1. MoSiC₂ [P6₃mc], (112̄0) face, film thickness 4.6 Å: LDA average nearest-neighbour interatomic distance 1.848 Å, distance between the top and bottom atomic planes of the slab 3.206 Å, minimum interatomic distance 1.789 Å
2. trirutile CoSb₂O₆, (100) face, film thickness 9.3 Å: SevenNet-l3i5 (machine-learned potential) surface energy σ 1.03 J/m^2
3. BN [F-43m], (110) surface, 5.1 Å film: PBEsol ionisation energy 6.53 eV
4. BiSbSeTe2, neutral Bi-on-Se antisite in a sheet, 20-atom cell: PBE (remark: doubtful: the moment doesn't fit the electron count, so bands are partly filled on this k-mesh) M_tot per cell 0.768 μ_B, maximum spin magnetic moment on a single atom 0.086 μ_B
5. ordered MoSe₁.₅Te₀.₅ [P3m1], neutral Va_Mo defect (next to 3 Se and 3 Te), 24-atom simulation cell: r2SCAN+rVV10 (remark: doubtful: the moment doesn't fit the electron count, so bands are partly filled on this k-mesh) M_tot per cell 0.734 μ_B, maximum spin magnetic moment on a single atom 0.089 μ_B
6. Cd₂HgS₃ [I4̄m2], +1% biaxial strain in the (001) plane: PBEsol length of lattice vector a 4.186 Å, lattice parameter c 17.22 Å
7. In2NAs [P3m1]: WC density of electronic states g(E) within roughly 0.4 eV on either side of the Fermi level 0.152 states/eV per atom
8. tetragonal SnO, N_O defect, 12.5% N substitution: rVV10 density of electronic states g(E) within roughly 0.4 eV on either side of the Fermi level 0.134 states/eV per atom
9. RuIrSi₂ [P4/mmm], Ni_Ir defect, 1/8 substitution: MACE-MPA-0 (machine-learned potential) energy of substitution 0.36 eV
10. SiC [P6₃/mmc], (101̄0) face, film thickness 9.9 Å: LDA WF 6.12 eV [expt.: SiC (hexagonal (listed as wurtzite), P63mc): work function = 4.4 eV]
11. Rh5Ga2As [Pbam]: PBE density of electronic states g(E) within roughly 0.4 eV on either side of the Fermi level 0.536 states/eV per atom
12. BaS [I4/mmm], Sb_S defect, 25% Sb-doped, under +1% (001) epitaxial strain: PBEsol length of lattice vector a 4.544 Å, lattice parameter c 6.573 Å, average nearest-neighbor distance at the 6-coordinate dopant site 3.303 Å, ΔV/V (per-atom volumes) 3.851 %
13. GaAlO₃ [Cm]: vdW-DF-C09 mean atomic volume 10.1 Å³/atom
14. Fe₂Ni [I4/mmm], (110) face, film thickness 6.9 Å: PBEsol magnetic moment per atom 2.00 μ_B/atom
15. TiCl4 [P2/c]: LDA theoretical band gap E_g 2.23 eV
16. Pb₂HfZrO₆ [R3m], neutral Va_O defect (3-fold site), relative to the pure elements, supercell of 30 atoms: MACE-MPA-0+D3(BJ) (machine-learned potential) formation enthalpy 5.02 eV
17. CsFeS₂ [Imm2], neutral Oᵢ defect, relative to the pure elements, supercell of 32 atoms: r2SCAN+rVV10 (remark: doubtful: it includes the strain energy of another functional's geometry) formation enthalpy -0.72 eV
18. LiPd₂Sn [Fm3̄m], (110) face, film thickness 6.6 Å: LDA (remark: doubtful: it includes the strain energy of another functional's geometry) surface energy σ 1.15 J/m^2
19. ordered Sn₀.₇₅Si₀.₂₅ [P4̄m2]: GFN1-xTB (tight binding) mean atomic volume 30.6 Å³/atom
20. CuSnO₂ [P4mm], free-standing 2D crystal, layer count 2: PBE+D3(BJ) average nearest-neighbour interatomic distance 2.027 Å, vertical height h between the lowest and highest atoms 5.875 Å, average interlayer spacing 4.328 Å
21. RuNiSi2 [Pmn21]: PBEsol (remark: without LO-TO splitting) highest phonon wavenumber at q = 0 (without LO–TO splitting) 514 1/cm
22. ordered Mg₀.₁₂₅Zn₀.₈₇₅O [P3m1], neutral Va_O defect (site 7 of 8), 48-atom simulation cell: PBEsol mean radial displacement of the defect's first coordination shell (positive outward) -0.232 Å, largest host-atom relaxation distance 0.320 Å
23. ordered InAs₀.₇₅P₀.₂₅ [P4̄3m]: r²SCAN energy relative to the composition-weighted average of InAs and InP in their F4̄3m forms 4.020 meV per atom
24. AgSnSe₂ [R3̄m], Ti_Sn defect, 25% Ti substitution: LDA density of electronic states g(E) within roughly 0.4 eV on either side of the Fermi level 0.301 states/eV per atom